## TaFeSi (Pnma), (100) surface, 12.2 Å film
LDA results
remark: doubtful: the result may owe much to the strain of another method's geometry
DOS near EF (about ±0.2 eV): 0.807 states/eV per atom
degree of spin polarisation around EF: -16.21 %
maximum atom-resolved spin moment: 2.011 μB

## RuIr₂NiAl₄ (P4mm, #99), (110) surface plane, 8.4 Å film
SOGGA results
DOS near EF (about ±0.2 eV): 0.490 states/eV per atom

## ZrTaRu, (110)-oriented slab, about 11 Å thick
GAM results
DOS near EF (about ±0.2 eV): 0.843 states/eV per atom

## La2Sc4Ge3O2 (I4/mmm), (101) surface, 12.6 Å film
HSE12s results
DOS near EF (about ±0.2 eV): 0.506 states/eV per atom

## TaRuSi (Pnma, #62), (010) surface plane, 3.8 Å film
optB88-vdW results
DOS near EF (about ±0.2 eV): 0.822 states/eV per atom

## Ta₅Mo₄Ni (P4/mmm, #123)
HSE06 results
DOS near EF (about ±0.2 eV): 0.557 states/eV per atom

## Ag₈Sn₃ (C2/m, #12), (100) surface plane, 9.1 Å film
HISS results
remark: doubtful
DOS near EF (about ±0.2 eV): 0.287 states/eV per atom

## Mg₃PdAl₃Ge₂ (P6̄2m, #189), (101̄0) surface plane, 11.7 Å film
r²SCAN+rVV10 results
DOS near EF (about ±0.2 eV): 0.259 states/eV per atom

## SrLa₄Ag₅, (110)-oriented slab, about 8 Å thick
PBEsol results
DOS near EF (about ±0.2 eV): 1.133 states/eV per atom

## NiAu₂In, (100)-oriented slab, about 8 Å thick ({110} on the underlying tetragonal axes)
vdW-DF-C09 results
remark: doubtful
DOS near EF (about ±0.2 eV): 0.560 states/eV per atom

## La₃Pd₂CuAl₃ (P6̄2m, #189), (101̄0) surface plane, 6.3 Å film
PBEsol results
DOS near EF (about ±0.2 eV): 0.607 states/eV per atom

## CaAu₄Ag₂ (I4/mmm, #139), (101) surface plane, 8.5 Å film
r²SCAN+SOC results
DOS near EF (about ±0.2 eV): 0.293 states/eV per atom

## MgPtPdAl (F4̄3m, #216), (110) surface plane, 17.4 Å film
HSE06 results
DOS near EF (about ±0.2 eV): 0.320 states/eV per atom

## SrSn₅ (Immm, #71), (010) surface plane, 10.4 Å film
PBEsol results
remark: doubtful
DOS near EF (about ±0.2 eV): 0.523 states/eV per atom

## Y₂SbTe (P4/mmm, #123), (110) surface plane, 15.3 Å film
r2SCAN results
remark: doubtful
DOS near EF (about ±0.2 eV): 0.413 states/eV per atom

## HfPdAgIn (F4̄3m, #216), (110) surface plane, 4.7 Å film
HSE06 results
DOS near EF (about ±0.2 eV): 0.517 states/eV per atom